DFT results

[r²SCAN] La6SiP2S3 (C2/m), neutral S vacancy (site 2 of 2), 36-atom cell: average outward movement of the atoms coordinating the defect site = 0.046 Å, max. displacement of host atoms = 0.057 Å
[PBEsol+DMFT] NbBSe (R-3m), isolated sheet, 1 layer: largest long-lived d-shell local moment in the paramagnetic state = 0.069 Bohr magnetons, largest instantaneous d-shell moment m_inst = 1.681 Bohr magnetons, quasiparticle mass enhancement factor m*/m_b = 1.059
[PET-OMat-S (machine-learned potential)] CsZnAs (C2/m): ΔE_f = -0.41 eV per atom
[LAK] MgCdHg4S6 (Cm) (remark: doubtful: it includes the strain energy of another functional's geometry): energy of mixing ΔE_mix (reference states: CdHg2S3 and MgHg2S3, both in space group Cmc21) = 1.572 meV per atom
[SOGGA] CrGaSe3 (Cmc21), sheet, 1 layer: E_vac − E_VBM = 5.49 eV
[PET-OMat-S (machine-learned potential)] Y3Cu8Ga (Cm), Ag substituting for Cu (site 2 of 4), 1 in 24: substitution energy = 0.18 eV
[PBEsol] Fe3Al, (10-10) thin film, about 9 Å thick ({10-10} on the underlying hexagonal axes), with Mn for the outermost Fe: magnetic moment = 1.24 μ_B/atom
[DD-RSH-CAM] Li2CrCl4 (C2/c) (remark: not the ground state; doubtful): calculated largest eigenvalue gap in the neighborhood of the Fermi level = 6.473 eV
[HSE06] NiAg2Al3 (P-6m2): electronic DOS in a window of about ±0.4 eV centered on the Fermi energy = 0.222 states/eV per atom
[HSE06] (110)-oriented Pt5Al surface (P4/mmm), 5.9 Å film: electronic DOS in a window of about ±0.2 eV centered on the Fermi energy = 0.562 states/eV per atom
[r²SCAN] HfZrAg (I4mm): unit-cell edge length a = 3.237 Å, c lattice constant = 11.96 Å
[HSE06] Tl2PdHgCl6 (C2/m), Pb substitutional on Tl (Pb_Tl), 1 in 6: calculated largest eigenvalue gap in the neighborhood of the Fermi level = 1.637 eV, calculated HOMO-LUMO energy gap ΔE_HL = 0.240 eV, total spin magnetic moment of the cell = 1 Bohr magnetons, largest single-site spin moment (m_max) = 0.364 Bohr magnetons
[HSE06] (110)-oriented Ba5AuAg4 surface (P4/mmm), 8.5 Å film: electronic DOS in a window of about ±0.2 eV centered on the Fermi energy = 0.837 states/eV per atom
[MS2] LiBr, (11-20) film, about 8 Å thick: E_vac − E_VBM = 7.49 eV
[HSE06] K10PdPtAg2O4 (I4/mmm): calculated bandgap = 0.71 eV
[PBEsol] (010)-oriented MgCdZn2Se4 surface (Cm), 6.2 Å film: calculated bandgap = 1.94 eV